DFT results

| crystal | space group | case | method | result |
|---|---|---|---|---|
| orthorhombic silver aluminium sulfide (AgAlS2) | No. 33 | at a temperature of 300 K | DFT (r2SCAN) | lattice thermal conductivity along the a axis within a single 100 nm grain 0.78 W m-1 K-1; b-axis κ_ph within one 100 nm crystallite 0.76 W m-1 K-1; lattice thermal conductivity along the c axis within a single 100 nm grain 0.84 W m-1 K-1 |
| monoclinic CaZn(TeO3)2 | No. 15 | - | hybrid DFT (HSE06) | high-frequency relative permittivity 3.25; refractive index 1.80; double refraction 0.081; reflectivity below the band gap 0.082; optical polarizability 17.2 Å³ per formula unit |
| Nd3Si2O8Cl | C2/c | - | DFT (r2SCAN) | average self-force constant of Nd 195 N/m; average self-force constant of Si 765 N/m; average self-force constant of O 275 N/m; average self-force constant of Cl 73 N/m |
| monoclinic Ge2OF5 | No. 12 | - | DFT (r2SCAN) | low-frequency dielectric constant 37.8 |